cubic perovskite RbHgF3 (Pm-3m), conduction-band electrons by r²SCAN + SOC (remark: The undoped crystal's own electrons and holes change the coefficient by 10 μV/K or more up to 10¹⁸ per cm³ at 900 K, and the second set's often at heavier doping and lower temperature too. Those values hang on the gap, and on giving electrons and holes the same relaxation time. r2SCAN usually makes a gap too narrow. HSE06 gives these bands a gap of 2.21 eV) => Seebeck coefficient at 900 K and a carrier concentration of 1e+18 cm⁻³ -465 uV/K, Seebeck coefficient at 900 K and a carrier concentration of 1e+19 cm⁻³ -313 uV/K, Seebeck coefficient at 900 K and a carrier concentration of 1e+20 cm⁻³ -136 uV/K
Bi4Ta2O11 (P-1), holes by HSE06 + SOC => Seebeck coefficient at 900 K and a carrier concentration of 1e+18 cm⁻³ 783 uV/K, Seebeck coefficient at 900 K and a carrier concentration of 1e+19 cm⁻³ 585 uV/K, Seebeck coefficient at 900 K and a carrier concentration of 1e+20 cm⁻³ 386 uV/K, Seebeck coefficient at 900 K and a carrier concentration of 1e+21 cm⁻³ 187 uV/K
As2 Sn2 Sr1 (R-3m), hole transport by HSE06 + SOC => Seebeck coefficient at 900 K and a carrier concentration of 1e+18 cm⁻³ -78 uV/K, Seebeck coefficient at 900 K and a carrier concentration of 1e+19 cm⁻³ -56 uV/K, Seebeck coefficient at 900 K and a carrier concentration of 1e+20 cm⁻³ 101 uV/K
Ba2 F1 N1 (R-3m), conduction-band electrons by r²SCAN + SOC (remark: The undoped crystal's own electrons and holes change the coefficient by 10 μV/K or more up to 10¹⁸ per cm³ at 900 K, and the second set's often at heavier doping and lower temperature too. Those values hang on the gap, and on giving electrons and holes the same relaxation time. r2SCAN usually makes a gap too narrow. HSE06 gives these bands a gap of 1.89 eV) => Seebeck coefficient at 900 K and a carrier concentration of 1e+18 cm⁻³ -635 uV/K, Seebeck coefficient at 900 K and a carrier concentration of 1e+19 cm⁻³ -472 uV/K, Seebeck coefficient at 900 K and a carrier concentration of 1e+20 cm⁻³ -277 uV/K, Seebeck coefficient at 900 K and a carrier concentration of 1e+21 cm⁻³ -110 uV/K
Al1 Cu1 Mg14 O16 (Pmmm), hole transport by HSE06 + SOC => Seebeck coefficient at 900 K and a carrier concentration of 1e+18 cm⁻³ 735 uV/K, Seebeck coefficient at 900 K and a carrier concentration of 1e+19 cm⁻³ 536 uV/K, Seebeck coefficient at 900 K and a carrier concentration of 1e+20 cm⁻³ 337 uV/K, Seebeck coefficient at 900 K and a carrier concentration of 1e+21 cm⁻³ 128 uV/K
Ba2 Ge1 P2 (P21/c), hole transport by HSE06 + SOC => Seebeck coefficient at 900 K and a carrier concentration of 1e+18 cm⁻³ 195 uV/K, Seebeck coefficient at 900 K and a carrier concentration of 1e+19 cm⁻³ 495 uV/K, Seebeck coefficient at 900 K and a carrier concentration of 1e+20 cm⁻³ 310 uV/K, Seebeck coefficient at 900 K and a carrier concentration of 1e+21 cm⁻³ 121 uV/K
matlockite-type CaHCl, hole transport by r²SCAN + SOC (remark: The holes are so heavy that they may hop rather than move in bands, which the calculation assumes) => Seebeck coefficient at 900 K and a carrier concentration of 1e+18 cm⁻³ 815 uV/K, Seebeck coefficient at 900 K and a carrier concentration of 1e+19 cm⁻³ 617 uV/K, Seebeck coefficient at 900 K and a carrier concentration of 1e+20 cm⁻³ 418 uV/K, Seebeck coefficient at 900 K and a carrier concentration of 1e+21 cm⁻³ 217 uV/K
wurtzite InSb, hole transport by r²SCAN + SOC (remark: The undoped crystal's own electrons and holes change the coefficient by 10 μV/K or more up to 10¹⁹ per cm³ at 300 K, up to 10¹⁹ at 600 K and up to 10¹⁹ at 900 K, and the second set's often at heavier doping and lower temperature too. Those values, of which some even have their sign reversed, hang on the gap, and on giving electrons and holes the same relaxation time. r2SCAN can close a real gap. HSE06 gives these bands a gap of 0.12 eV) => Seebeck coefficient at 900 K and a carrier concentration of 1e+18 cm⁻³ -89 uV/K, Seebeck coefficient at 900 K and a carrier concentration of 1e+19 cm⁻³ 41 uV/K, Seebeck coefficient at 900 K and a carrier concentration of 1e+20 cm⁻³ 171 uV/K
Zn3Al2Se6 (R3), electrons by r²SCAN + SOC => Seebeck coefficient at 900 K and a carrier concentration of 1e+18 cm⁻³ -420 uV/K, Seebeck coefficient at 900 K and a carrier concentration of 1e+19 cm⁻³ -230 uV/K, Seebeck coefficient at 900 K and a carrier concentration of 1e+20 cm⁻³ -98 uV/K
Cs2SrV4O12 (P4/mmm), electrons by r²SCAN + SOC => Seebeck coefficient at 900 K and a carrier concentration of 1e+18 cm⁻³ -778 uV/K, Seebeck coefficient at 900 K and a carrier concentration of 1e+19 cm⁻³ -580 uV/K, Seebeck coefficient at 900 K and a carrier concentration of 1e+20 cm⁻³ -382 uV/K, Seebeck coefficient at 900 K and a carrier concentration of 1e+21 cm⁻³ -190 uV/K
Dion–Jacobson layered perovskite RbCa2Ta3O10, conduction-band electrons by HSE06 + SOC => Seebeck coefficient at 900 K and a carrier concentration of 1e+18 cm⁻³ -532 uV/K, Seebeck coefficient at 900 K and a carrier concentration of 1e+19 cm⁻³ -334 uV/K, Seebeck coefficient at 900 K and a carrier concentration of 1e+20 cm⁻³ -144 uV/K
Nb2 O3 (C2/c), hole transport by r²SCAN + SOC (remark: The undoped crystal's own electrons and holes change the coefficient by 10 μV/K or more up to 10²¹ per cm³ at 300 K, up to 10²¹ at 600 K and up to 10²¹ at 900 K, and the second set's often at heavier doping and lower temperature too. Those values, of which some even have their sign reversed, hang on the overlap, and on giving electrons and holes the same relaxation time. r2SCAN can close a real gap. HSE06 gives these bands no gap) => Seebeck coefficient at 900 K and a carrier concentration of 1e+18 cm⁻³ -1 uV/K, Seebeck coefficient at 900 K and a carrier concentration of 1e+19 cm⁻³ -1 uV/K, Seebeck coefficient at 900 K and a carrier concentration of 1e+20 cm⁻³ -1 uV/K, Seebeck coefficient at 900 K and a carrier concentration of 1e+21 cm⁻³ 3 uV/K
S2 Zr1 (R-3m), conduction-band electrons by r²SCAN + SOC (remark: The undoped crystal's own electrons and holes change the coefficient by 10 μV/K or more up to 10¹⁸ per cm³ at 900 K, and the second set's often at heavier doping and lower temperature too. Those values hang on the gap, and on giving electrons and holes the same relaxation time. r2SCAN usually makes a gap too narrow. HSE06 gives these bands a gap of 1.62 eV) => Seebeck coefficient at 900 K and a carrier concentration of 1e+18 cm⁻³ -643 uV/K, Seebeck coefficient at 900 K and a carrier concentration of 1e+19 cm⁻³ -521 uV/K, Seebeck coefficient at 900 K and a carrier concentration of 1e+20 cm⁻³ -326 uV/K, Seebeck coefficient at 900 K and a carrier concentration of 1e+21 cm⁻³ -151 uV/K
Se2 Tl1 Tm1 (R-3m), hole transport by DFT-HSE06 => Seebeck coefficient at 900 K and a carrier concentration of 1e+18 cm⁻³ 483 uV/K, Seebeck coefficient at 900 K and a carrier concentration of 1e+19 cm⁻³ 288 uV/K, Seebeck coefficient at 900 K and a carrier concentration of 1e+20 cm⁻³ 122 uV/K
ScAlWO6 (P-31c), holes by r²SCAN + SOC => Seebeck coefficient at 900 K and a carrier concentration of 1e+18 cm⁻³ 855 uV/K, Seebeck coefficient at 900 K and a carrier concentration of 1e+19 cm⁻³ 657 uV/K, Seebeck coefficient at 900 K and a carrier concentration of 1e+20 cm⁻³ 459 uV/K, Seebeck coefficient at 900 K and a carrier concentration of 1e+21 cm⁻³ 262 uV/K
Ag1 Al1 Te4 Zn2 (I-42m), conduction-band electrons by HSE06 + SOC => Seebeck coefficient at 900 K and a carrier concentration of 1e+18 cm⁻³ -415 uV/K, Seebeck coefficient at 900 K and a carrier concentration of 1e+19 cm⁻³ -234 uV/K, Seebeck coefficient at 900 K and a carrier concentration of 1e+20 cm⁻³ -137 uV/K
Li2La2Ti3O10 (I4/mmm), holes by HSE06 + SOC => Seebeck coefficient at 900 K and a carrier concentration of 1e+18 cm⁻³ 857 uV/K, Seebeck coefficient at 900 K and a carrier concentration of 1e+19 cm⁻³ 658 uV/K, Seebeck coefficient at 900 K and a carrier concentration of 1e+20 cm⁻³ 460 uV/K, Seebeck coefficient at 900 K and a carrier concentration of 1e+21 cm⁻³ 262 uV/K
MgZr2O5 (Cmcm), electrons by r²SCAN + SOC => Seebeck coefficient at 900 K and a carrier concentration of 1e+18 cm⁻³ -732 uV/K, Seebeck coefficient at 900 K and a carrier concentration of 1e+19 cm⁻³ -534 uV/K, Seebeck coefficient at 900 K and a carrier concentration of 1e+20 cm⁻³ -337 uV/K, Seebeck coefficient at 900 K and a carrier concentration of 1e+21 cm⁻³ -152 uV/K
Na2PdH2 (I4/mmm), electrons by r²SCAN + SOC (remark: The undoped crystal's own electrons and holes change the coefficient by 10 μV/K or more up to 10²⁰ per cm³ at 300 K, up to 10²⁰ at 600 K and up to 10²¹ at 900 K, and the second set's often at heavier doping and lower temperature too. Those values hang on the overlap, and on giving electrons and holes the same relaxation time. r2SCAN can close a real gap. HSE06 gives these bands no gap) => Seebeck coefficient at 900 K and a carrier concentration of 1e+18 cm⁻³ -55 uV/K, Seebeck coefficient at 900 K and a carrier concentration of 1e+19 cm⁻³ -56 uV/K, Seebeck coefficient at 900 K and a carrier concentration of 1e+20 cm⁻³ -57 uV/K, Seebeck coefficient at 900 K and a carrier concentration of 1e+21 cm⁻³ -50 uV/K
Ruddlesden-Popper Sr2SnO4 (I4/mmm), conduction-band electrons by HSE06 + SOC => Seebeck coefficient at 900 K and a carrier concentration of 1e+18 cm⁻³ -504 uV/K, Seebeck coefficient at 900 K and a carrier concentration of 1e+19 cm⁻³ -308 uV/K, Seebeck coefficient at 900 K and a carrier concentration of 1e+20 cm⁻³ -133 uV/K
monoclinic TbO(OH), hole transport by r²SCAN + SOC => Seebeck coefficient at 900 K and a carrier concentration of 1e+18 cm⁻³ 757 uV/K, Seebeck coefficient at 900 K and a carrier concentration of 1e+19 cm⁻³ 559 uV/K, Seebeck coefficient at 900 K and a carrier concentration of 1e+20 cm⁻³ 363 uV/K, Seebeck coefficient at 900 K and a carrier concentration of 1e+21 cm⁻³ 185 uV/K
S2 Se2 Sn3 (C2/m), conduction-band electrons by HSE06 + SOC => Seebeck coefficient at 900 K and a carrier concentration of 1e+18 cm⁻³ -520 uV/K, Seebeck coefficient at 900 K and a carrier concentration of 1e+19 cm⁻³ -361 uV/K, Seebeck coefficient at 900 K and a carrier concentration of 1e+20 cm⁻³ -179 uV/K, Seebeck coefficient at 900 K and a carrier concentration of 1e+21 cm⁻³ -91 uV/K
CaTa2O6 (Pnma), holes by HSE06 + SOC (remark: The holes are so heavy that they may hop rather than move in bands, which the calculation assumes) => Seebeck coefficient at 900 K and a carrier concentration of 1e+18 cm⁻³ 899 uV/K, Seebeck coefficient at 900 K and a carrier concentration of 1e+19 cm⁻³ 701 uV/K, Seebeck coefficient at 900 K and a carrier concentration of 1e+20 cm⁻³ 503 uV/K, Seebeck coefficient at 900 K and a carrier concentration of 1e+21 cm⁻³ 307 uV/K
Na2SiO2(OH)2·4H2O (P-1), conduction-band electrons by HSE06 + SOC => Seebeck coefficient at 900 K and a carrier concentration of 1e+18 cm⁻³ -552 uV/K, Seebeck coefficient at 900 K and a carrier concentration of 1e+19 cm⁻³ -355 uV/K, Seebeck coefficient at 900 K and a carrier concentration of 1e+20 cm⁻³ -170 uV/K